Simulation summary

westerveldite (FeAs), (001) slab, 5.9-Å-thick slab by PBEsol+SOC (remark: not the ground state) => DOS within ~0.2 eV of E$_{F}$ 1.092 states/eV per atom, maximum local spin moment 1.918 μ_B, maximum on-site orbital magnetic moment (absolute value) 0.093 μ_B
tetragonal ScSrAs (100) in I4/mmm, 8.7-Å-thick slab by DFT (PBEsol) => DOS within ~0.2 eV of E$_{F}$ 1.083 states/eV per atom
α-HfSb$_{2}$ (010), 11.2-Å-thick slab by rev-vdW-DF2 => DOS within ~0.2 eV of E$_{F}$ 0.671 states/eV per atom
rhombohedral Ga$_{2}$In$_{3}$PSb$_{4}$ in R3m by mBEEF => DOS within ~0.2 eV of E$_{F}$ 0.071 states/eV per atom